First-principles data

NaAu (space group Fm-3m, No. 225); r²SCAN; volume per atom 25.7 Å^3/atom